| Compound | System | Theory | Remark | Result |
|---|---|---|---|---|
| AlClF* → AlF* + Cl* on the Al-terminated Al₃Ta(110) surface | - | harmonic transition-state theory on r2SCAN+rVV10//rev-vdW-DF2 | the same calculation in rev-vdW-DF2 missed its lab check on barriers | log10 of the forward rate constant in s⁻¹ (200 °C) 3.0; log10 of the forward rate constant in s⁻¹ (300 °C) 4.7; log10 of the forward rate constant in s⁻¹ (400 °C) 5.8; log10 of the backward rate constant in s⁻¹ (300 °C, per site at unit coverages) 10.6 |
| surface reaction CH₃Cl_ads → CH₃_ads + Cl_ads on single-crystal Co(0001) | - | harmonic transition-state theory on rev-vdW-DF2 | this method missed its lab check on barriers | log10 of the forward rate constant in s⁻¹ (200 °C) 9.0; log10 of the forward rate constant in s⁻¹ (300 °C) 9.8; log10 of the forward rate constant in s⁻¹ (400 °C) 10.4; log10 of the backward rate constant in s⁻¹ (300 °C, per site at unit coverages) -4.3; log10 of the reaction probability per collision from the gas (300 °C) -1.4 |
| the reaction cyclo[CH(SiH)CHCHCHCH]* → (Cp)* + SiH* on Ru/Si-terminated CsCl-type RuSi(110) | - | harmonic transition-state theory on r2SCAN+rVV10//rev-vdW-DF2 | the same calculation in rev-vdW-DF2 missed its lab check on barriers; the saddle has no imaginary mode on a rigid slab | log10 of the forward rate constant in s⁻¹ (200 °C) 5.3; log10 of the forward rate constant in s⁻¹ (300 °C) 6.7; log10 of the forward rate constant in s⁻¹ (400 °C) 7.6; log10 of the backward rate constant in s⁻¹ (300 °C, per site at unit coverages) 10.7 |
| SiH₂* dissociation into SiH* and H* on the Si-terminated C49-TiSi₂(021) surface (a < c < b) | - | harmonic transition-state theory on RPBE//rev-vdW-DF2 | - | log10 of the forward rate constant in s⁻¹ (200 °C) 12.0; log10 of the forward rate constant in s⁻¹ (300 °C) 12.3; log10 of the forward rate constant in s⁻¹ (400 °C) 12.5; log10 of the backward rate constant in s⁻¹ (300 °C, per site at unit coverages) 7.3 |
| H loss from CH₃CHCH₂* to give CH₃CHCH* and H* on the Si-terminated (101̄1) facet of hexagonal-phase MoSi₂ | - | harmonic transition-state theory on r2SCAN+rVV10//rev-vdW-DF2 | the same calculation in rev-vdW-DF2 missed its lab check on barriers | log10 of the forward rate constant in s⁻¹ (200 °C) 5.5; log10 of the forward rate constant in s⁻¹ (300 °C) 6.7; log10 of the forward rate constant in s⁻¹ (400 °C) 7.6; log10 of the backward rate constant in s⁻¹ (300 °C, per site at unit coverages) 6.5; log10 of the reaction probability per collision from the gas (300 °C) 0.0 |
| the reaction Ru(Me-amd)* → Ru* + Me-amd* on Ru(10-15) | Me-amd: N,N'-dimethylacetamidinate | harmonic transition-state theory on r2SCAN+rVV10//rev-vdW-DF2 | the same calculation in rev-vdW-DF2 missed its lab check on barriers; no saddle was found on the path | log10 of the forward rate constant in s⁻¹ (200 °C) 10.6; log10 of the forward rate constant in s⁻¹ (300 °C) 11.2; log10 of the forward rate constant in s⁻¹ (400 °C) 11.6; log10 of the backward rate constant in s⁻¹ (300 °C, per site at unit coverages) 9.3 |
| the reaction tmm* → CH2C(CH)CH2* + H* on Mo(111) | tmm: trimethylenemethane | harmonic transition-state theory on RPBE//rev-vdW-DF2 | - | log10 of the forward rate constant in s⁻¹ (200 °C) 3.4; log10 of the forward rate constant in s⁻¹ (300 °C) 5.1; log10 of the forward rate constant in s⁻¹ (400 °C) 6.3; log10 of the backward rate constant in s⁻¹ (300 °C, per site at unit coverages) 5.3 |
| BH₂OCH(CH₂N(CH₃)₂)(CH₃)* → BHOCH(CH₂N(CH₃)₂)(CH₃)* + H* on the Ni(111) surface | - | harmonic transition-state theory on r2SCAN+rVV10//rev-vdW-DF2 | the same calculation in rev-vdW-DF2 missed its lab check on barriers | log10 of the forward rate constant in s⁻¹ (200 °C) 13.0; log10 of the forward rate constant in s⁻¹ (300 °C) 13.1; log10 of the forward rate constant in s⁻¹ (400 °C) 13.1; log10 of the backward rate constant in s⁻¹ (300 °C, per site at unit coverages) 10.1; log10 of the reaction probability per collision from the gas (300 °C) 0.0 |
| Hf(NH₃)Cl₄* dissociation to Hf(NH₂)Cl₄* + H* on the HfN(100) surface exposing both Hf and N | - | harmonic transition-state theory on RPBE//rev-vdW-DF2 | the program warned about an electronic state; a much lower path may exist | log10 of the forward rate constant in s⁻¹ (200 °C) -4.7; log10 of the forward rate constant in s⁻¹ (300 °C) -1.8; log10 of the forward rate constant in s⁻¹ (400 °C) 0.3; log10 of the backward rate constant in s⁻¹ (300 °C, per site at unit coverages) -8.6 |
| reaction Cu(hfac)2* + H* → Cu(hfac)* + Hhfac* on Al-terminated θ-CuAl2(001) | Hhfac: hexafluoroacetylacetone (enol), hfac: hexafluoroacetylacetonate | harmonic transition-state theory on optB88-vdW//rev-vdW-DF2 | the same calculation in rev-vdW-DF2 missed its lab check on barriers | log10 of the forward rate constant in s⁻¹ (200 °C, per site at unit coverages) -1.6; log10 of the forward rate constant in s⁻¹ (300 °C, per site at unit coverages) 0.9; log10 of the forward rate constant in s⁻¹ (400 °C, per site at unit coverages) 2.6; log10 of the backward rate constant in s⁻¹ (300 °C, per site at unit coverages) -1.8 |
| the reaction NH2N* → NHN* + H* on Rh(111) | - | harmonic transition-state theory on r2SCAN+rVV10//rev-vdW-DF2 | the same calculation in rev-vdW-DF2 missed its lab check on barriers; the slab's lower magnetic state isn't used | log10 of the forward rate constant in s⁻¹ (200 °C) 2.1; log10 of the forward rate constant in s⁻¹ (300 °C) 4.0; log10 of the forward rate constant in s⁻¹ (400 °C) 5.4; log10 of the backward rate constant in s⁻¹ (300 °C, per site at unit coverages) 3.7 |
| dissociation of adsorbed cyclo[C(CH₂CH₃)CH₂CH₂CH₂CH] into cyclo[C(CH₂CH₃)CH₂CH₂CHCH]* and H* on Ir(211) | - | harmonic transition-state theory on optB88-vdW//rev-vdW-DF2 | the same calculation in rev-vdW-DF2 missed its lab check on barriers | log10 of the forward rate constant in s⁻¹ (200 °C) 10.5; log10 of the forward rate constant in s⁻¹ (300 °C) 10.9; log10 of the forward rate constant in s⁻¹ (400 °C) 11.3; log10 of the backward rate constant in s⁻¹ (300 °C, per site at unit coverages) 4.6; log10 of the reaction probability per collision from the gas (300 °C) 0.0 |
| the reaction HI* → H* + I* on Ni-terminated δ-Ni2Si(100) (axes b < a < c) | - | harmonic transition-state theory on RPBE//rev-vdW-DF2 | the saddle is mainly another motion than the bond's breaking | log10 of the forward rate constant in s⁻¹ (200 °C) 11.5; log10 of the forward rate constant in s⁻¹ (300 °C) 11.6; log10 of the forward rate constant in s⁻¹ (400 °C) 11.7; log10 of the backward rate constant in s⁻¹ (300 °C, per site at unit coverages) 0.5; log10 of the reaction probability per collision from the gas (300 °C) -0.6 |
| reaction TaH* → Ta* + H* on N-terminated ε-TaN(10-11) | - | harmonic transition-state theory on RPBE//rev-vdW-DF2 | - | log10 of the forward rate constant in s⁻¹ (200 °C) 6.3; log10 of the forward rate constant in s⁻¹ (300 °C) 7.5; log10 of the forward rate constant in s⁻¹ (400 °C) 8.3; log10 of the backward rate constant in s⁻¹ (300 °C, per site at unit coverages) 9.3 |
| reaction HCl* → Cl* + H* on Ni/Si-terminated NiSi(111) precovered with 3.5 Cl per nm² | cell cross-section 1.16 nm^2 | harmonic transition-state theory on r2SCAN+rVV10//rev-vdW-DF2 | the same calculation in rev-vdW-DF2 missed its lab check on clean surfaces' barriers | log10 of the forward rate constant in s⁻¹ (200 °C) 9.0; log10 of the forward rate constant in s⁻¹ (300 °C) 9.5; log10 of the forward rate constant in s⁻¹ (400 °C) 9.8; log10 of the reaction probability per collision from the gas (300 °C, if the layer doesn't block it) -2.6 |
| dissociation of adsorbed cyclo[CH₂CH₂CH₂CH₂CH₂] into cyclo[CH₂CH₂CH₂CH₂CH]* and H* on Cu(111) | - | harmonic transition-state theory on RPBE//rev-vdW-DF2 | the reactant is unbound in this method, so this means little | log10 of the forward rate constant in s⁻¹ (200 °C) -5.0; log10 of the forward rate constant in s⁻¹ (300 °C) -2.0; log10 of the forward rate constant in s⁻¹ (400 °C) 0.1 |
| SiClI₂* → SiI₂* + Cl* on the Si-terminated TaSi₂(101̄2) surface | - | harmonic transition-state theory on rev-vdW-DF2 | this method missed its lab check on barriers | log10 of the forward rate constant in s⁻¹ (200 °C) 9.0; log10 of the forward rate constant in s⁻¹ (300 °C) 9.7; log10 of the forward rate constant in s⁻¹ (400 °C) 10.1; log10 of the backward rate constant in s⁻¹ (300 °C, per site at unit coverages) 8.2 |
| the reaction Pt(CH3)2* → Pt(CH3)* + CH3* on Si-terminated PtSi(011) (axes b < a < c) | - | harmonic transition-state theory on r2SCAN+rVV10//rev-vdW-DF2 | the same calculation in rev-vdW-DF2 missed its lab check on barriers; a pose with a barely broken bond is lower; the barrier may be too low, as DFT didn't follow the whole path; an earlier saddle may be higher | log10 of the forward rate constant in s⁻¹ (200 °C) 13.0; log10 of the forward rate constant in s⁻¹ (300 °C) 13.1; log10 of the forward rate constant in s⁻¹ (400 °C) 13.1 |
| the reaction cyclo[CH2CH2CH2CHCH]* → cyclo[CH2CH2CHCHCH]* + H* on Al-terminated Al3Ti(110) | - | harmonic transition-state theory on RPBE//rev-vdW-DF2 | the reactant is unbound in this method, so this means little | log10 of the forward rate constant in s⁻¹ (200 °C) -0.4; log10 of the forward rate constant in s⁻¹ (300 °C) 1.7; log10 of the forward rate constant in s⁻¹ (400 °C) 3.3 |
| reaction ScCp2Cl* + Al* → ScCp2* + AlCl* on Al/Sc-terminated Al3Sc(111) | - | harmonic transition-state theory on r2SCAN+rVV10//rev-vdW-DF2 | the same calculation in rev-vdW-DF2 missed its lab check on barriers | log10 of the forward rate constant in s⁻¹ (200 °C, per site at unit coverages) 7.5; log10 of the forward rate constant in s⁻¹ (300 °C, per site at unit coverages) 8.4; log10 of the forward rate constant in s⁻¹ (400 °C, per site at unit coverages) 9.1; log10 of the backward rate constant in s⁻¹ (300 °C, per site at unit coverages) 8.2 |
| the reaction CHCCH* → CHC* + CH* on Al-terminated RuAl(100) | - | harmonic transition-state theory on r2SCAN+rVV10//rev-vdW-DF2 | the same calculation in rev-vdW-DF2 missed its lab check on barriers | log10 of the forward rate constant in s⁻¹ (200 °C) -1.1; log10 of the forward rate constant in s⁻¹ (300 °C) 1.2; log10 of the forward rate constant in s⁻¹ (400 °C) 2.9; log10 of the backward rate constant in s⁻¹ (300 °C, per site at unit coverages) 9.6 |
| Al(CH₃CH(CH₂)CH₃)2Cl* → Al(CH₃CH(CH₂)CH₃)Cl* + CH₃CH(CH₂)CH₃* on the Al/Co-terminated CoAl(110) surface | - | harmonic transition-state theory on RPBE//rev-vdW-DF2 | no saddle, as the path falls straight to the products | log10 of the forward rate constant in s⁻¹ (200 °C) 12.9; log10 of the forward rate constant in s⁻¹ (300 °C) 12.9; log10 of the forward rate constant in s⁻¹ (400 °C) 12.9; log10 of the backward rate constant in s⁻¹ (300 °C, per site at unit coverages) 7.7; log10 of the reaction probability per collision from the gas (300 °C) -4.1 |
| reaction Ni(iPr-dad)* → Ni* + iPr-dad* on Al/Ni-terminated NiAl(110) | iPr-dad: 1,4-diisopropyl-1,4-diazabutadiene | harmonic transition-state theory on optB88-vdW//rev-vdW-DF2 | the same calculation in rev-vdW-DF2 missed its lab check on barriers; only an estimate, as no saddle converged | log10 of the forward rate constant in s⁻¹ (200 °C) 6.5; log10 of the forward rate constant in s⁻¹ (300 °C) 7.4; log10 of the forward rate constant in s⁻¹ (400 °C) 8.0; log10 of the backward rate constant in s⁻¹ (300 °C, per site at unit coverages) 10.4 |
| loss of a C atom from CCN* to the Al/Rh-terminated RhAl(110) surface, leaving CN* + C* | - | harmonic transition-state theory on optB88-vdW//rev-vdW-DF2 | the same calculation in rev-vdW-DF2 missed its lab check on barriers; the surface itself rearranges; a lower path, on which other bonds change too, may exist | log10 of the forward rate constant in s⁻¹ (200 °C) -4.2; log10 of the forward rate constant in s⁻¹ (300 °C) -1.2; log10 of the forward rate constant in s⁻¹ (400 °C) 0.9; log10 of the backward rate constant in s⁻¹ (300 °C, per site at unit coverages) 2.0 |